Calculated properties

hybrid DFT (HSE06) predicts that a fluorine interstitial defect (F$_\text{i}$) in cubic ceria (with the pure elements as reservoirs) (remark: a lower state may be missing; the guest may have taken a host atom's site; not checked against measurements) has an energy of formation for net charge +3 with the electron chemical potential at the VBM of -4.88 eV and an energy of formation for net charge +1 with the electron chemical potential at the VBM of -2.50 eV.

r2SCAN with HSE06 band edges predicts that W on Ge's site in zinc-blende GeSi (F-43m) (in the growth that favours it most, with chemical potentials relative to the elements of -0.93 eV for W and 0 eV for Ge) (remark: not checked against measurements) has an energy of formation for net charge 0 with the electron chemical potential at the VBM of 4.34 eV, an energy of formation for net charge -1 with the electron chemical potential at the VBM of 5.12 eV, an energy of formation for net charge -2 with the electron chemical potential at the VBM of 6.19 eV and a midgap formation energy of 4.34 eV.

r2SCAN with HSE06 band edges predicts that a silver interstitial defect (Ag$_\text{i}$) in alpha-quartz silica (in the growth that favours it most, with chemical potentials relative to the elements of 0 eV for Ag) (remark: a lower state may be missing; not checked against measurements) has an energy of formation for net charge +1 with the electron chemical potential at the VBM of -1.26 eV, an energy of formation for net charge 0 with the electron chemical potential at the VBM of 4.79 eV, an energy of formation for net charge -1 with the electron chemical potential at the VBM of 10.76 eV and a midgap formation energy of 2.64 eV.

r2SCAN with HSE06 band edges predicts that a tantalum interstitial defect (Ta$_\text{i}$) in hexagonal lanthanum oxide (in the growth that favours it most, with chemical potentials relative to the elements of 0 eV for Ta) (remark: a lower state may be missing; not checked against measurements) has an energy of formation for net charge +3 with the electron chemical potential at the VBM of -6.01 eV, an energy of formation for net charge +2 with the electron chemical potential at the VBM of -2.39 eV and an energy of formation for net charge +1 with the electron chemical potential at the VBM of 1.41 eV.

r2SCAN with HSE06 band edges predicts that niobium at the indium position (Nb$_\text{In}$) in bixbyite indium oxide (No. 206) (on the 24d site with 6 O neighbours at a mean 2.19 Å, in the growth that favours it most, with chemical potentials relative to the elements of -2.75 eV for Nb and -0.02 eV for In) (remark: not checked against measurements) has an energy of formation for net charge +2 with the electron chemical potential at the VBM of -5.52 eV and a midgap formation energy of -2.92 eV.

r2SCAN+rVV10 with HSE06 band edges predicts that hafnium at the gallium position (Hf$_\text{Ga}$) in gallium antimonide (GaSb) (in the growth that favours it most, with chemical potentials relative to the elements of -1.19 eV for Hf and -0.19 eV for Ga) (remark: an unsure finite-size correction; the defect may not keep this charge in a larger cell; not checked against measurements) has an energy of formation for net charge -2 with the electron chemical potential at the VBM of 4.83 eV.

hybrid DFT (HSE06) gives Ru on Hf's site in HfSiO4 (I41/amd) (with the pure elements as reservoirs) (remark: a hybrid suits this metal reservoir poorly; not checked against measurements) an energy of formation for net charge -2 with the electron chemical potential at the VBM of 18.22 eV and an energy of formation for net charge -4 with the electron chemical potential at the VBM of 30.79 eV.

r2SCAN+rVV10 with HSE06 band edges + a hydrogenic model with r2SCAN's band mass predicts that a boron interstitial defect (B$_\text{i}$) in ordered In$_{0.75}$Al$_{0.25}$As (No. 215) (an ordered alloy, in the growth that favours it most, with chemical potentials relative to the elements of -0.12 eV for B) (remark: a lower state may be missing; not checked against measurements) has an energy of formation for net charge 0 with the electron chemical potential at the VBM of 3.88 eV.

r2SCAN with HSE06 band edges gives phosphorus at the arsenic position (P$_\text{As}$) in aluminum arsenide (AlAs) (in the growth that favours it most, with chemical potentials relative to the elements of -0.24 eV for P and 0 eV for As) (remark: not checked against measurements) an energy of formation for net charge 0 with the electron chemical potential at the VBM of 0.04 eV and a midgap formation energy of 0.04 eV.

r2SCAN with HSE06 band edges predicts that interstitial Si in alpha-quartz GeO2 (P3121) (in the growth that favours it most, with chemical potentials relative to the elements of -3.78 eV for Si) (remark: a lower state may be missing; not checked against measurements) has an energy of formation for net charge +1 with the electron chemical potential at the VBM of 1.88 eV.

r2SCAN with HSE06 band edges + a hydrogenic model with r2SCAN's band mass predicts that niobium at the carbon position (Nb$_\text{C}$) in 3C-silicon carbide (in the growth that favours it most, with chemical potentials relative to the elements of -1.08 eV for Nb and -0.33 eV for C) (remark: not converged with the cell's size; not checked against measurements) has an energy of formation for net charge 0 with the electron chemical potential at the VBM of 9.41 eV.

r2SCAN with HSE06 band edges gives Bi on Al's site in InAl7N8 (Cm) (an ordered alloy, on the 2a site with 4 N neighbours at a mean 1.91 Å, with chemical potentials relative to the elements of -0.17 eV for Bi and -3.06 eV for Al) (remark: the defect may not keep this charge in a larger cell; not checked against measurements) an energy of formation for net charge -2 with the electron chemical potential at the VBM of 13.31 eV.

r2SCAN with HSE06 band edges predicts that magnesium at the titanium position (Mg$_\text{Ti}$) in tetragonal perovskite barium titanate (in the growth that favours it most, with chemical potentials relative to the elements of -4.85 eV for Mg and -8.88 eV for Ti) (remark: the perfect host is probably unstable at 0 K; not checked against measurements) has an energy of formation for net charge 0 with the electron chemical potential at the VBM of 2.56 eV, an energy of formation for net charge -2 with the electron chemical potential at the VBM of 3.09 eV and a midgap formation energy of -0.22 eV.

r2SCAN with HSE06 band edges gives sulfur at the oxygen position (S$_\text{O}$) in α-tellurium dioxide (in the growth that favours it most, with chemical potentials relative to the elements of -1.02 eV for S and -1.58 eV for O) (remark: not checked against measurements) an energy of formation for net charge +4 with the electron chemical potential at the VBM of -3.55 eV, an energy of formation for net charge +3 with the electron chemical potential at the VBM of -1.51 eV, an energy of formation for net charge +2 with the electron chemical potential at the VBM of -0.57 eV, an energy of formation for net charge 0 with the electron chemical potential at the VBM of 2.18 eV, an energy of formation for net charge -1 with the electron chemical potential at the VBM of 6.06 eV and an energy of formation for net charge -2 with the electron chemical potential at the VBM of 8.80 eV.

r2SCAN with HSE06 band edges + a polaron self-interaction correction gives lanthanum at the hafnium position (La$_\text{Hf}$) in monoclinic hafnium oxide (No. 14) (in the growth that favours it most, with chemical potentials relative to the elements of -8.08 eV for La and -9.21 eV for Hf) (remark: not checked against measurements) an energy of formation for net charge 0 with the electron chemical potential at the VBM of 3.27 eV.

r2SCAN with HSE06 band edges predicts that interstitial F in HfZrO4 (P-1) (an ordered alloy, in the growth that favours it most, with chemical potentials relative to the elements of -2.81 eV for F) (remark: a lower state may be missing; not checked against measurements) has an energy of formation for net charge -1 with the electron chemical potential at the VBM of 4.03 eV and a midgap formation energy of 1.34 eV.

r2SCAN with HSE06 band edges gives indium at the silicon position (In$_\text{Si}$) in sinoite (disilicon dinitride oxide) (in the growth that favours it most, with chemical potentials relative to the elements of 0 eV for In and -1.69 eV for Si) (remark: not converged with the cell's size; an unsure finite-size correction; not checked against measurements) an energy of formation for net charge +3 with the electron chemical potential at the VBM of 5.06 eV, an energy of formation for net charge -3 with the electron chemical potential at the VBM of 17.51 eV and an energy of formation for net charge -4 with the electron chemical potential at the VBM of 25.04 eV.

r2SCAN with HSE06 band edges gives calcium at the strontium position (Ca$_\text{Sr}$) in Aurivillius-phase strontium bismuth tantalate (No. 36) (in the growth that favours it most, with chemical potentials relative to the elements of -5.61 eV for Ca and -5.53 eV for Sr) (remark: not checked against measurements) an energy of formation for net charge 0 with the electron chemical potential at the VBM of 0.20 eV and a midgap formation energy of 0.20 eV.

r2SCAN with HSE06 band edges gives interstitial Al in wurtzite GaN (P63mc) (in the growth that favours it most, with chemical potentials relative to the elements of -1.96 eV for Al) (remark: a lower state may be missing; an unsure finite-size correction; not checked against measurements) an energy of formation for net charge +3 with the electron chemical potential at the VBM of 0.61 eV and a midgap formation energy of 5.43 eV.

hybrid DFT (HSE06) gives magnesium at the silicon position (Mg$_\text{Si}$) in β-silicon nitride (No. 176) (with the pure elements as reservoirs) (remark: not converged with the cell's size; not checked against measurements) an energy of formation for net charge 0 with the electron chemical potential at the VBM of 5.59 eV.

r2SCAN with HSE06 band edges predicts that Pt on Zr's site in ZrO2 (Pca21) (in the growth that favours it most, with chemical potentials relative to the elements of 0 eV for Pt and -8.99 eV for Zr) (remark: not checked against measurements) has an energy of formation for net charge +2 with the electron chemical potential at the VBM of -0.38 eV, an energy of formation for net charge +1 with the electron chemical potential at the VBM of 0.28 eV, an energy of formation for net charge 0 with the electron chemical potential at the VBM of 1.50 eV, an energy of formation for net charge -1 with the electron chemical potential at the VBM of 4.35 eV, an energy of formation for net charge -2 with the electron chemical potential at the VBM of 7.40 eV and an energy of formation for net charge -3 with the electron chemical potential at the VBM of 11.86 eV.

r2SCAN with HSE06 band edges predicts that vanadium on a lattice site in germanium (Ge) (in the growth that favours it most, with chemical potentials relative to the elements of -0.68 eV for V and 0 eV for Ge) (remark: an unsure finite-size correction; not checked against measurements) has an energy of formation for net charge -1 with the electron chemical potential at the VBM of 2.54 eV, an energy of formation for net charge -2 with the electron chemical potential at the VBM of 3.63 eV and a midgap formation energy of 2.16 eV.

r2SCAN with HSE06 band edges + a polaron self-interaction correction gives Mg on In's site in ZnInGaO4 (R3m) (in the growth that favours it most, with chemical potentials relative to the elements of -4.85 eV for Mg and -2.98 eV for In) (remark: not checked against measurements) an energy of formation for net charge 0 with the electron chemical potential at the VBM of 2.16 eV.

r2SCAN with HSE06 band edges predicts that Fe on Si's site in GeSi3 (P-4m2) (an ordered alloy, on the 2g site with 2 Si + 2 Ge neighbours at a mean 2.38 Å, in the growth that favours it most, with chemical potentials relative to the elements of -0.84 eV for Fe and 0 eV for Si) (remark: the defect may not keep this charge in a larger cell; not checked against measurements) has an energy of formation for net charge -2 with the electron chemical potential at the VBM of 5.13 eV.

r2SCAN+rVV10 with HSE06 band edges gives a titanium interstitial defect (Ti$_\text{i}$) in 3R-molybdenum disulfide (No. 160) (in the growth that favours it most, with chemical potentials relative to the elements of -1.96 eV for Ti) (remark: a lower state may be missing; an unsure finite-size correction; not checked against measurements) an energy of formation for net charge +3 with the electron chemical potential at the VBM of 0.86 eV.

hybrid DFT (HSE06) predicts that Pt on Ti's site in anatase TiO2 (I41/amd) (with the pure elements as reservoirs) (remark: not converged with the cell's size; a hybrid suits this metal reservoir poorly; not checked against measurements) has an energy of formation for net charge +4 with the electron chemical potential at the VBM of 5.72 eV.

r2SCAN with HSE06 band edges predicts that W on C's site in C (Fd-3m) (in the growth that favours it most, with chemical potentials relative to the elements of -0.46 eV for W and 0.12 eV for C) (remark: not converged with the cell's size; an unsure finite-size correction; not checked against measurements) has an energy of formation for net charge +2 with the electron chemical potential at the VBM of 12.23 eV.

r2SCAN+rVV10 with HSE06 band edges gives Cu on W's site in 2H-WS2 (P63/mmc) (in the growth that favours it most, with chemical potentials relative to the elements of -0.49 eV for Cu and -2.59 eV for W) (remark: a lower state may be missing; not checked against measurements) an energy of formation for net charge -2 with the electron chemical potential at the VBM of 5.39 eV and an energy of formation for net charge -3 with the electron chemical potential at the VBM of 7.11 eV.

r2SCAN with HSE06 band edges gives nickel at the tantalum position (Ni$_\text{Ta}$) in tantalum(V) nitride (Ta$_3$N$_5$) (No. 63) (on the 8f site with 6 N neighbours at a mean 2.09 Å, with chemical potentials relative to the elements of 0 eV for Ni and -1.68 eV for Ta) (remark: not checked against measurements) an energy of formation for net charge -1 with the electron chemical potential at the VBM of 6.37 eV, an energy of formation for net charge -2 with the electron chemical potential at the VBM of 7.48 eV, an energy of formation for net charge -3 with the electron chemical potential at the VBM of 8.86 eV, an energy of formation for net charge -4 with the electron chemical potential at the VBM of 11.77 eV and a midgap formation energy of 5.21 eV.

r2SCAN+rVV10 with HSE06 band edges predicts that nitrogen at the phosphorus position (N$_\text{P}$) in ordered InAs$_{0.25}$P$_{0.75}$ (No. 215) (an ordered alloy, in the growth that favours it most, with chemical potentials relative to the elements of -1.03 eV for N and -0.7 eV for P) (remark: not checked against measurements) has an energy of formation for net charge 0 with the electron chemical potential at the VBM of 1.67 eV and a midgap formation energy of 1.67 eV.

r2SCAN with HSE06 band edges predicts that indium at the boron position (In$_\text{B}$) in cubic boron phosphide (in the growth that favours it most, with chemical potentials relative to the elements of -0.05 eV for In and -0.26 eV for B) (remark: not converged with the cell's size; the defect may not keep this charge in a larger cell; not checked against measurements) has an energy of formation for net charge +2 with the electron chemical potential at the VBM of 4.91 eV.

r2SCAN with HSE06 band edges predicts that a silicon interstitial defect (Si$_\text{i}$) in rutile magnesium fluoride (No. 136) (in the growth that favours it most, with chemical potentials relative to the elements of 0 eV for Si) (remark: a lower state may be missing; an unsure finite-size correction; the guest may have taken a host atom's site; not checked against measurements) has an energy of formation for net charge +2 with the electron chemical potential at the VBM of -5.45 eV and a midgap formation energy of 4.02 eV.